Calculated properties

Compound & Case & Theory & Remark & Apparent activation energy along the proposed path, relative to the reactant in the gas phase [eV] \\
\hline
reaction Al(CH3CH(CH2)CH3)3* → Al(CH3CH(CH2)CH3)2* + CH3CH(CH2)CH3* on Al-terminated θ-CuAl2(001) precovered with 1.1 iPr-amd per nm² & 1.83 nm² cell, iPr-amd: N,N'-diisopropylacetamidinate & rev-vdW-DF2 & this method missed its lab check on clean surfaces' barriers; the layer rearranges into a higher form than its reference, and a lower one may exist; the barrier may be far too high, as the top wasn't joined to the reactant; any barrier to entering the layer is left out; no saddle, as the path falls straight to the products & -0.31 \\